First-principles data

Q: What does DFT-r2SCAN give for NbZn2 in I4/mmm, No. 139?
A: The heat of formation is -0.13 eV per atom.

Task: estimate the r2SCAN+SOC result for Ta2W2Mo in I4mm, No. 107.
Answer: heat of formation -0.13 eV per atom

Q: What does OFR2 give for Sc4Nb3Se in Cmmm, No. 65?
A: The heat of formation is 0.19 eV per atom.

Task: estimate the DFT (LDA) result for Hg2Cd2Se2TeS in P1, No. 1.
Answer: heat of formation -0.35 eV per atom

Task: estimate the r2SCAN+SOC result for Mo5As2P3 in P-6m2, No. 187.
Answer: heat of formation -0.53 eV per atom

Task: estimate the DFT-r2SCAN result for GaAlSb2 in Pmn21, No. 31.
Answer: heat of formation -0.24 eV per atom

Q: What does SCAN give for NiGeSb in R-3m, No. 166 (remark: doubtful: it includes the strain energy of another functional's geometry)?
A: The heat of formation is -0.17 eV per atom.

Task: estimate the DFT-r2SCAN result for Ti3Mo2Rh in P4/mmm, No. 123.
Answer: heat of formation -0.37 eV per atom

Task: estimate the DFT (LDA) result for Al2BNP2 in Cm (remark: doubtful: it includes the strain energy of another functional's geometry).
Answer: heat of formation -0.75 eV per atom

Task: estimate the DFT-r2SCAN result for MoGeP in P4/nmm, No. 129.
Answer: heat of formation -0.07 eV per atom

Q: What does SevenNet-0 (machine-learned potential) give for Nb2CoNi3Si4 in C222?
A: The heat of formation is -0.56 eV per atom.

Q: What does PET-OMAD-S (machine-learned potential) give for Y2RhAuAl4 in Amm2, No. 38?
A: The heat of formation is -0.78 eV per atom.

Task: estimate the WC result for Y2Sc6C in Fm-3m, No. 225 (remark: doubtful: it includes the strain energy of another functional's geometry).
Answer: heat of formation -0.06 eV per atom

Q: What does DFT-PBEsol give for Ni10SnSb in C2/m, No. 12?
A: The heat of formation is -0.11 eV per atom.

Task: estimate the r2SCAN+rVV10 result for W2Mo2Te5Se3 in Pm.
Answer: heat of formation -0.35 eV per atom

Task: estimate the AM05 result for BaLa3Zn2 in P4mm, No. 99.
Answer: heat of formation -0.13 eV per atom